First-principles data

Crystal  Space group  Theory  Result
zirconium oxysulfide (ZrOS)  No. 216  r2SCAN  electron effective mass 0.54 m_e
sodium lithium niobium oxide NaLiNb2O6  No. 146  r2SCAN  calculated smallest direct gap 3.666 eV